Computed values

Calculations on F_i in a-InGaZnO4 (fluoride site at q = -1, bond lengths F–Ga 1.88 Å and F–In 2.39 Å, EF at the CBM, referenced to ½F2) with r2SCAN (remark: a learned potential made the glass; not checked against measurements; one site in one model; includes a lasting rearrangement of the glass) yield a defect formation energy, q = -1 of -3.18 eV. Calculations on the etch step CH3Cl(g) → CH3 (on 3 Ru) + Cl (on 3 Ru) (CH3Cl breaking its C-Cl bond) on clean Ru(0001) surface (periodic surface cell, 1.01 nm² in area) with r2SCAN+rVV10 yield a r(Cl-C) at the TS, bond broken of 1.96 Å and a lower bound for the TS imaginary mode (magnitude) of 411 cm^-1. With RPBE-D3//r2SCAN+rVV10, we obtain for CH3 adsorbed on Si(100)-(2×1), with one OH and one H on each dimer, and every OH on the same side of the row (coverage 0.85 per nm², intact) (remark: not checked against measurements; a self-trapped state could be lower; the gap nearly closes, so it's sensitive to the cell and method; at best metastable, as a reacted form is lower in r2SCAN+rVV10; a bond of the surface opens) an adsorption energy E_ads (negative = exothermic) of -1.01 eV. Calculations on polar orthorhombic (Pca21) Hf0.5Zr0.5O2 with La on 6.25% of the cation sites and Ta on 6.25% of the cation sites (stress-free, one quasi-random Hf14Zr14La2Ta2O64 cell) with r2SCAN+rVV10 yield an effective number of nearest neighbors of La of 6.8, a mean bond length at La sites of 2.369 Å, an effective number of nearest neighbors of Hf of 6.7, a mean bond length at Hf sites of 2.134 Å, an effective number of nearest neighbors of Zr of 6.7 and a mean bond length at Zr sites of 2.147 Å. With r2SCAN on HSE06 geometries, we obtain for In-site Fe in bixbyite indium oxide [Ia-3] (charge +2, spin 3/2, on the In site with 6 O at a mean 2.18 Å, about S6 symmetry, nucleus: In with 6 O at 2.10 to 2.33 Å, 3.33 Å from the atom with the most spin, mean of 6 alike) (remark: the sign means little, as η is near 1) a CQ(¹¹⁵In) of 167 MHz. With rev-vdW-DF2//r2SCAN+rVV10, we obtain for Hf(NEtMe)4 adsorbed on amorphous SiO2 with 4.1 OH per nm² (not dissociated, surface concentration 0.69E14 cm-2) (remark: the same calculation in r2SCAN+rVV10 missed its lab check; one small patch, and a learned potential made the glass; the surface is metastable, as it has a lower form; at best metastable, as a reacted form is lower in r2SCAN+rVV10) an adsorption energy E_ads (negative = exothermic) of -1.31 eV. With ωB97M(2)//PBE0-D3(BJ), we obtain for the gas-phase reaction WO2Cl2 → WO2Cl + Cl a BDE_298 of 447.8 kJ mol⁻¹. Calculations on a free-standing (111) film of 5 cation layers cut from polar orthorhombic (Pca21) ZrO2 (polar axis c, 1×2 cell, with 1 × (F⁻ added on the positive face and O replaced by F on the negative face) per 92 Å² cell) with one-shot HSE06 on r2SCAN+rVV10 orbitals and geometries (remark: this method missed its lab check; the k-mesh can miss a band edge) yield an ionisation energy I from bulk Ev at the surface with positive bound charge of 7.90 eV and an IE from the bulk valence band edge (P⁻ face) of 8.43 eV. Calculations on (111)-oriented polar orthorhombic Hf0.5Zr0.5O2 (space group Pca2_1) between short-circuited (0001)-oriented ruthenium electrodes (6 cation planes thick, ordered alloy, hcp Ru strained to fit the film, abrupt single-domain model, polarization counted from cubic fluorite, with 1/2 O added and 1/2 H added for each outermost cation at its top interface, polarized away from the top interface, planes counted from the interface that the polarization points away from) with r2SCAN+rVV10 (remark: not checked against measurements) yield an out-of-plane polar shift between the cation and anion sublattices at cation layer 1 of 0.16 Å, an out-of-plane polar shift between the cation and anion sublattices at cation layer 2 of 0.15 Å, an out-of-plane polar shift between the cation and anion sublattices at cation layer 3 of 0.16 Å, an out-of-plane polar shift between the cation and anion sublattices at cation layer 4 of 0.16 Å, an out-of-plane polar shift between the cation and anion sublattices at cation layer 5 of 0.16 Å and an out-of-plane polar shift between the cation and anion sublattices at cation layer 6 of 0.20 Å. Calculations on Re on Si's site in TiSi2 [Fddd] (with a the shortest axis and c the longest) with r2SCAN + defect scattering theory (remark: not checked against measurements) yield a direction-averaged residual resistivity per atomic percent in the dilute limit of 27.7 μΩ cm per at.%, a dρ_0,a/dc (c → 0) of 27.2 μΩ cm per at.%, a b-axis residual resistivity per atomic percent in the dilute limit of 25.0 μΩ cm per at.% and a residual resistivity increase per at.% of defects along [001], dilute limit of 30.7 μΩ cm per at.%. With r2SCAN+rVV10, we obtain for the reaction Mg-O + H2O → Mg-OH + H-O of one molecule with one Mg-O bond in amorphous MgAl2O4 (at one 2.08 Å bond picked as typical, with the attacked Mg bonded to 5 O, and the leaving O to 1 Al and 3 Mg at angles of 89°, 109° and 128° to the bond) (remark: this method missed its lab check on reaction energies; a learned potential made the glass; other bonds change too; the search is unsure in glasses with a metal) a ΔEr with respect to the isolated gas molecule and the empty glass host (exothermic if < 0) of 0.69 eV. Calculations on *AlH(CH3)F → *Al(CH3)F + *H on the Al/Rh-terminated RhAl(110) facet with rev-vdW-DF2 (remark: this method missed its lab check) yield a forward activation barrier from the adsorbed reactant of 0.04 eV and a transition-state energy referenced to the vapor-phase reactant of -2.68 eV. Calculations on interstitial vanadium inside the layer in free-standing monolayer 2H-MoS2 with r2SCAN+rVV10 (remark: the same atoms are lower as another defect; not checked against measurements) yield a binding energy of the free neutral atom to the sheet (positive if bound) of 1.44 eV. With rev-vdW-DF2, we obtain for an ordered monolayer of the phosphonic acid C6H7O3P (R-PO(OH)2 → RPO3H* + ½ H2, R = phenyl) on bare Cu(111) surface (coverage 4.55 molecules nm⁻², 2 per surface cell) a mean molecule–substrate bond count of 2 per molecule and an average O–Cu bond length (molecule–surface) of 2.02 Å. Calculations on the reactant complex of the gas-phase oxidative addition Ir(EtCp) + CH3CH2I → Ir(C2H5)(EtCp)I (multiplicity = 3) with PW6B95-D3(BJ)//ωB97X-D3(BJ) (remark: not checked against measurements; strong spin-orbit coupling is left out) yield an enthalpy relative to the separated reactants at 298 K of -144.1 kJ mol⁻¹. With r2SCAN, we obtain for NiAl [Pm-3m] (under a constant hydrostatic pressure of 8 GPa, in tension along [100], other stresses relaxed, stress and strain counted from the hydrostatic state) an enthalpy per atom at 30% tensile strain relative to zero strain of 193.9 meV per atom, an enthalpy per atom at 32.5% tensile strain relative to zero strain of 228.7 meV per atom, an enthalpy per atom at 35% tensile strain relative to zero strain of 268.6 meV per atom and an enthalpy per atom at 37.5% tensile strain relative to zero strain of 314.1 meV per atom. Calculations on ZrO2 in the tetragonal P42/nmc phase with 6.25% germanium substitution on the cation sublattice (on a (111) polar-phase template at +1% epitaxial strain, in its own energetically favored orientation, one Zr30Ge2O64 quasirandom configuration) with r2SCAN+rVV10 yield an average Bader charge per Ge atom of 2.48 e, an average Bader charge per Zr atom of 2.70 e and an average Bader charge per O atom of -1.34 e. Calculations on the aqueous cleavage of the Si-O bond of Si(CH2NH2)(OH)2-OSiH3 (a cluster model of a low-k film or a silane's monolayer) by acid hydrolysis with H3O⁺ (microsolvated by 3 extra waters, 1 mol/L etchant, associative route) with LC-ωPBE-D3(BJ)/SMD//B3LYP-D4 (remark: this method missed its lab check; the change with temperature is unreliable) yield a log₁₀(k_TST/s⁻¹) per bond (80 °C, [etchant] = 1 M) of 2.9 and a log₁₀(k_TST/s⁻¹) per bond (160 °C, [etchant] = 1 M) of 4.4. With r2SCAN, we obtain for a Ga atom (bonded to 5 O; to 4 O without the defect; 2.33 Å from the defect) at interstitial H (charge -1; as a hydroxyl; nearest metals Ga at 2.3 Å, In at 2.4 Å, Ga at 2.6 Å, Zn at 2.6 Å and In at 2.6 Å) in a-InGaZnO (In:Ga:Zn = 1:2:1) (remark: such values missed their lab check; a learned potential made the glass; metals trap two of the electrons, and in HSE06 such forms are almost never as stable as charge +1; includes a lasting rearrangement of the glass) a ⁷¹Ga quadrupolar coupling constant C_Q of 15.5 MHz and an asymmetry parameter η of the electric field gradient tensor of 0.77. Calculations on the reaction La(CH3)2* + Cl* + CH4(g) → La(CH3)3* + HCl(g) at a top La atom (originally bonded to 8 Cl) on LaCl3(10-10) slab (periodic surface cell, 1.96 nm² in area) with rev-vdW-DF2//r2SCAN+rVV10 (remark: not checked against measurements) yield a reaction energy of the ligand's uptake of 3.36 eV. With RPBE//rev-vdW-DF2, we obtain for the reaction MoO2(acac)2(g) + 11 H2O2(g) → Mo(s) + 10 CO(g) + 18 H2O(g) (acac: acetylacetonate) (remark: this method missed its lab check, putting depositions too far uphill) an electronic energy of reaction of -23.49 eV, a free energy change of the reaction at 200 °C, 1 bar of each gas of -35.95 eV, a free energy change of the reaction at 300 °C, 1 bar of each gas of -38.34 eV and a free energy change of the reaction at 400 °C, 1 bar of each gas of -40.68 eV. With r2SCAN, we obtain for an O atom (bonded to 1 In, 2 Ga and 1 Zn; 3.24 Å from the defect) at interstitial H (charge -1; as H on metal; nearest metals In at 1.9 Å, In at 2.0 Å, In at 2.8 Å, In at 3.1 Å and In at 3.4 Å) in amorphous In-Ga-Zn oxide (In:Ga:Zn = 2:2:1) (remark: such values missed their lab check; a learned potential made the glass; usually not the lowest form at this charge) a NQCC C_Q for ¹⁷O of 1.17 MHz and an asymmetry parameter η of the electric field gradient tensor of 0.69. Calculations on rock salt Al0.83Sc0.17N with In on 12.5% of the cation sites (stress-free, one quasi-random Al34Sc8In6N48 cell) with r2SCAN+rVV10 yield an effective number of nearest neighbors of Al of 5.8, a mean bond length at Al sites of 2.061 Å, an effective number of nearest neighbors of Sc of 5.9, a mean bond length at Sc sites of 2.170 Å, an effective number of nearest neighbors of In of 5.9 and a mean bond length at In sites of 2.207 Å. With r2SCAN with HSE06 band edges, we obtain for Nb on Al's site in wurtzite AlN [P63mc] (remark: such peaks were too low in GaN) a peak emission energy Eem for hole capture at charge +1 (if radiative) of 2.13 eV.